- BaInO3 (space group Pm-3m), neutral Ba vacancy, 35-atom cell, from the pure elements: optPBE-vdW (remark: doubtful: it includes the strain energy of another functional's geometry) ΔEf 9.41 eV
- Sn3Ge8C3 (space group Cm), neutral Sn vacancy (site 2 of 3), 42-atom cell, from the pure elements: PET-OMat-S (machine-learned potential) ΔEf 1.00 eV